monoclinic PrNd2Pm3N6 (C2/m) by r2SCAN shifted to the HSE06 gap (remark: 4f levels left out) -> computed absorption onset relative to the band gap 0.15 eV, threshold energy for direct absorption of 10 per micrometer 0.80 eV, α_dir(589 nm) 24 per μm, ideal solar cell efficiency η (thickness L = 0.5 μm, direct absorption) 17.1 %
monoclinic FrFeSe2 (C2/c) by r2SCAN+rVV10 shifted to the HSE06 gap -> computed absorption onset relative to the band gap 0.29 eV, threshold energy for direct absorption of 10 per micrometer 2.75 eV, α_dir(589 nm) 0.00 per μm, ideal solar cell efficiency η (thickness L = 0.5 μm, direct absorption) 11.2 %
monoclinic BiZnCrO5 (P2_1/c) by r2SCAN+U shifted to the HSE06 gap -> computed absorption onset relative to the band gap 0.15 eV, threshold energy for direct absorption of 10 per micrometer 2.20 eV, α_dir(589 nm) 0.37 per μm, ideal solar cell efficiency η (thickness L = 0.5 μm, direct absorption) 15.6 %
Tl2HgBr2Cl2 (C2/m) by r2SCAN+rVV10 shifted to the HSE06 gap -> computed absorption onset relative to the band gap 0.27 eV, threshold energy for direct absorption of 10 per micrometer 3.42 eV, α_dir(589 nm) 0.00 per μm, ideal solar cell efficiency η (thickness L = 0.5 μm, direct absorption) 6.7 %
rhombohedral Na3Ho3SnS8 (R-3m) by r2SCAN shifted to the HSE06 gap (remark: 4f levels left out) -> computed absorption onset relative to the band gap 0.18 eV, threshold energy for direct absorption of 10 per micrometer 3.44 eV, α_dir(589 nm) 1.5 per μm, ideal solar cell efficiency η (thickness L = 0.5 μm, direct absorption) 21.5 %
AgMnF4·4H2O (P21/m) by r2SCAN+U+rVV10 shifted to the HSE06 gap -> computed absorption onset relative to the band gap 1.10 eV, threshold energy for direct absorption of 10 per micrometer 5.72 eV, α_dir(589 nm) 0.25 per μm, ideal solar cell efficiency η (thickness L = 0.5 μm, direct absorption) 8.1 %
monoclinic PdAsO4 (C2/c) by r2SCAN shifted to the HSE06 gap -> computed absorption onset relative to the band gap 0.00 eV, threshold energy for direct absorption of 10 per micrometer 1.69 eV, α_dir(589 nm) 8.9 per μm, ideal solar cell efficiency η (thickness L = 0.5 μm, direct absorption) 30.1 %
tetragonal CaPaNb2O8 (I-4) by r2SCAN shifted to the HSE06 gap -> computed absorption onset relative to the band gap 0.06 eV, threshold energy for direct absorption of 10 per micrometer 2.77 eV, α_dir(589 nm) 6.5 per μm, ideal solar cell efficiency η (thickness L = 0.5 μm, direct absorption) 19.7 %
triclinic C6H16CaN14O10 (P-1) by r2SCAN+rVV10 shifted to the HSE06 gap -> computed absorption onset relative to the band gap 0.03 eV, threshold energy for direct absorption of 10 per micrometer 2.32 eV, α_dir(589 nm) 0.00 per μm, ideal solar cell efficiency η (thickness L = 0.5 μm, direct absorption) 15.0 %
monoclinic NpI2Br2 (P2/m) by r2SCAN+rVV10 shifted to the HSE06 gap -> computed absorption onset relative to the band gap 0.18 eV, threshold energy for direct absorption of 10 per micrometer 2.14 eV, ideal solar cell efficiency η (thickness L = 0.5 μm, direct absorption) 23.1 %
rhombohedral CaSnSe3 (R-3) by r2SCAN+rVV10 shifted to the HSE06 gap -> computed absorption onset relative to the band gap 0.23 eV, threshold energy for direct absorption of 10 per micrometer 2.17 eV, α_dir(589 nm) 6.6 per μm, ideal solar cell efficiency η (thickness L = 0.5 μm, direct absorption) 21.9 %
triclinic Mg4SnN4 (P-1) by r2SCAN shifted to the HSE06 gap -> computed absorption onset relative to the band gap 0.08 eV, threshold energy for direct absorption of 10 per micrometer 3.22 eV, α_dir(589 nm) 3.3 per μm, ideal solar cell efficiency η (thickness L = 0.5 μm, direct absorption) 25.4 %
orthorhombic Ba3SrBi2S (Immm) by r2SCAN shifted to the HSE06 gap + SOC -> computed absorption onset relative to the band gap 0.21 eV, threshold energy for direct absorption of 10 per micrometer 1.39 eV, α_dir(589 nm) 26 per μm, ideal solar cell efficiency η (thickness L = 0.5 μm, direct absorption) 17.3 %
Ag2ZnSnS4 (I-4) by r2SCAN shifted to the HSE06 gap -> computed absorption onset relative to the band gap 0.10 eV, threshold energy for direct absorption of 10 per micrometer 2.76 eV, α_dir(589 nm) 4.7 per μm, ideal solar cell efficiency η (thickness L = 0.5 μm, direct absorption) 26.6 %
monoclinic Ba6Bi3P (P2_1/c) by r2SCAN+rVV10 shifted to the HSE06 gap -> computed absorption onset relative to the band gap 0.17 eV, threshold energy for direct absorption of 10 per micrometer 1.73 eV, α_dir(589 nm) 30 per μm, ideal solar cell efficiency η (thickness L = 0.5 μm, direct absorption) 26.9 %
triclinic Pm6CrSi2S14 (P1) by r2SCAN shifted to the HSE06 gap (remark: 4f levels left out) -> computed absorption onset relative to the band gap 0.07 eV, threshold energy for direct absorption of 10 per micrometer 4.11 eV, α_dir(589 nm) 0.87 per μm, ideal solar cell efficiency η (thickness L = 0.5 μm, direct absorption) 22.3 %
trigonal La2HgI6 (P-31m) by r2SCAN+rVV10 shifted to the HSE06 gap -> computed absorption onset relative to the band gap 0.46 eV, threshold energy for direct absorption of 10 per micrometer 3.09 eV, α_dir(589 nm) 0.00 per μm, ideal solar cell efficiency η (thickness L = 0.5 μm, direct absorption) 5.2 %
triclinic NiFe2V3(PO4)6 (P1) by r2SCAN+U shifted to the HSE06 gap -> computed absorption onset relative to the band gap 0.03 eV, threshold energy for direct absorption of 10 per micrometer 2.75 eV, α_dir(589 nm) 0.76 per μm, ideal solar cell efficiency η (thickness L = 0.5 μm, direct absorption) 18.5 %
rhombohedral Li3BaCrN3 (R-3) by r2SCAN shifted to the HSE06 gap -> computed absorption onset relative to the band gap 0.02 eV, threshold energy for direct absorption of 10 per micrometer 1.68 eV, α_dir(589 nm) 49 per μm, ideal solar cell efficiency η (thickness L = 0.5 μm, direct absorption) 30.3 %
orthorhombic WO(PO4) (P2_12_12_1) by r2SCAN+U shifted to the HSE06 gap -> computed absorption onset relative to the band gap 1.16 eV, threshold energy for direct absorption of 10 per micrometer 2.24 eV, α_dir(589 nm) 2.2 per μm, ideal solar cell efficiency η (thickness L = 0.5 μm, direct absorption) 12.2 %
polar LiOsO3 by r2SCAN shifted to the HSE06 gap -> computed absorption onset relative to the band gap 0.33 eV, threshold energy for direct absorption of 10 per micrometer 2.01 eV, α_dir(589 nm) 36 per μm, ideal solar cell efficiency η (thickness L = 0.5 μm, direct absorption) 18.2 %
Ac2NSBr (C2/m) by r2SCAN+rVV10 shifted to the HSE06 gap -> computed absorption onset relative to the band gap 0.88 eV, threshold energy for direct absorption of 10 per micrometer 3.41 eV, α_dir(589 nm) 0.00 per μm, ideal solar cell efficiency η (thickness L = 0.5 μm, direct absorption) 3.3 %
trigonal TlAgBaCl6 (P312) by r2SCAN+rVV10 shifted to the HSE06 gap -> computed absorption onset relative to the band gap 0.33 eV, threshold energy for direct absorption of 10 per micrometer 3.81 eV, α_dir(589 nm) 0.00 per μm, ideal solar cell efficiency η (thickness L = 0.5 μm, direct absorption) 4.1 %
monoclinic AuSBr (P2_1/c) by r2SCAN+rVV10 shifted to the HSE06 gap -> computed absorption onset relative to the band gap 0.10 eV, threshold energy for direct absorption of 10 per micrometer 2.07 eV, α_dir(589 nm) 13 per μm, ideal solar cell efficiency η (thickness L = 0.5 μm, direct absorption) 22.0 %
monoclinic CsCuH2F8 (C2/m) by r2SCAN shifted to the HSE06 gap -> computed absorption onset relative to the band gap 0.20 eV, threshold energy for direct absorption of 10 per micrometer 3.00 eV, α_dir(589 nm) 0.00 per μm, ideal solar cell efficiency η (thickness L = 0.5 μm, direct absorption) 6.8 %
monoclinic Rb3Nd2TbTe6 (C2/m) by r2SCAN+rVV10 shifted to the HSE06 gap (remark: 4f levels left out) -> computed absorption onset relative to the band gap 0.79 eV, threshold energy for direct absorption of 10 per micrometer 2.81 eV, α_dir(589 nm) 0.00 per μm, ideal solar cell efficiency η (thickness L = 0.5 μm, direct absorption) 6.0 %
PbBi4S7 (Cm) by r2SCAN+rVV10 shifted to the HSE06 gap -> computed absorption onset relative to the band gap 0.35 eV, threshold energy for direct absorption of 10 per micrometer 2.28 eV, α_dir(589 nm) 2.7 per μm, ideal solar cell efficiency η (thickness L = 0.5 μm, direct absorption) 23.9 %
monoclinic CdC6O4Cl2·3H2O (C2/c) by r2SCAN+rVV10 shifted to the HSE06 gap -> computed absorption onset relative to the band gap 0.15 eV, threshold energy for direct absorption of 10 per micrometer 3.04 eV, α_dir(589 nm) 0.00 per μm, ideal solar cell efficiency η (thickness L = 0.5 μm, direct absorption) 11.8 %
KAgNpS3 (Cmcm) by r2SCAN shifted to the HSE06 gap -> computed absorption onset relative to the band gap 0.07 eV, threshold energy for direct absorption of 10 per micrometer 2.32 eV, α_dir(589 nm) 2.2 per μm, ideal solar cell efficiency η (thickness L = 0.5 μm, direct absorption) 20.8 %
RbRhTeO6 (P312) by r2SCAN shifted to the HSE06 gap -> computed absorption onset relative to the band gap 0.10 eV, threshold energy for direct absorption of 10 per micrometer 1.89 eV, ideal solar cell efficiency η (thickness L = 0.5 μm, direct absorption) 24.1 %
BaSrCrAmO6 (C2/c) by r2SCAN+U shifted to the HSE06 gap -> computed absorption onset relative to the band gap 0.19 eV, threshold energy for direct absorption of 10 per micrometer 2.04 eV, ideal solar cell efficiency η (thickness L = 0.5 μm, direct absorption) 21.8 %
tetragonal PtVO4 (I4_1md) by r2SCAN shifted to the HSE06 gap -> computed absorption onset relative to the band gap 0.39 eV, threshold energy for direct absorption of 10 per micrometer 2.77 eV, α_dir(589 nm) 0.00 per μm, ideal solar cell efficiency η (thickness L = 0.5 μm, direct absorption) 11.1 %